DFT results

Task: estimate the PET-OMat-S (machine-learned potential) result for a substitutional Ag impurity at the Cu site (5-fold site) in SrCu₂Sb₂ (space group #67) (1/12 substitution).
Answer: ΔE_sub 0.14 eV

Task: estimate the PET-OMAD-S (machine-learned potential) result for a substitutional Se impurity at the Te site in Mg₃Ag₂Te₄ (space group #215) (1/16 substitution).
Answer: ΔE_sub -0.53 eV

Q: What does PW91 give for a substitutional Zn impurity at the As site (next to 3 As, 2 Hf and 3 Mo) in HfMoAs₄ (space group #8) (1/24 substitution) (remark: doubtful: it includes the strain energy of another functional's geometry)?
A: The ΔE_sub is 0.84 eV.

Task: estimate the MACE-MPA-0+D3(BJ) (machine-learned potential) result for Ga substituting for Al in InAlSb2 (space group P-4m2) (under -2.25% of biaxial strain in the (001) plane, 1 in 8).
Answer: ΔE_sub -0.05 eV

Q: What does SevenNet-l3i5 (machine-learned potential) give for a substitutional Cd impurity at the Al site in ordered Al₀.₂₅Ga₀.₇₅As (space group #221) (1/4 substitution)?
A: The ΔE_sub is 0.56 eV.

Task: estimate the MACE-MPA-0 (machine-learned potential) result for a substitutional Pb impurity at the Ga site (site 2 of 2) in Lu₃GaO₆ (space group #148) (1/4 substitution).
Answer: ΔE_sub 3.94 eV

Q: What does PET-OMAD-S (machine-learned potential) give for a substitutional As impurity at the Si site (site 1 of 5) in Ge₇Si₅ (space group #146) (1/10 substitution)?
A: The ΔE_sub is 0.40 eV.

Task: estimate the r2SCAN+D3(BJ) result for a substitutional Si impurity at the Sb site (3-fold site) in Sb₂SSeI₂ (space group #31) (1/8 substitution) (remark: doubtful: it includes the strain energy of another functional's geometry).
Answer: ΔE_sub 0.87 eV

Q: What does SevenNet-l3i5 (machine-learned potential) give for As substituting for Te in PbSnSTe (space group R3m) (1 in 7)?
A: The ΔE_sub is 0.54 eV.

Q: What does r2SCAN+rVV10 give for a substitutional Br impurity at the S site (3-fold site) in Sb₂S₃ (space group #12) (1/18 substitution) (remark: doubtful: it includes the strain energy of another functional's geometry)?
A: The ΔE_sub is 0.37 eV.

Task: estimate the PBE+D3(BJ) result for S substituting for As (site 2 of 2) in In2Ga5P5As2 (space group Cm) (1 in 6) (remark: doubtful: it includes the strain energy of another functional's geometry).
Answer: ΔE_sub 0.03 eV

Q: What does PET-OMat-S (machine-learned potential) give for a substitutional Si impurity at the Ga site (site 2 of 2) in In₃Ga₂Al₃N₈ (space group #156) (1/6 substitution)?
A: The ΔE_sub is -0.82 eV.